Q: What does HSE06 give for Li2CaPuS4 [I-4m2]?
A: The computed band gap is 1.58 eV.

Task: estimate the r²SCAN+rVV10 shifted to the HSE06 gap result for C9H20ClO3PV [P-1].
Answer: onset of direct absorption at 1 per μm 4.58 eV, computed onset above band gap 0.05 eV, onset of direct absorption at 10 per μm 6.50 eV, direct absorption at 589 nm 0.00 per μm and efficiency of an ideal solar cell 0.5 μm thick by direct absorption 0.0 %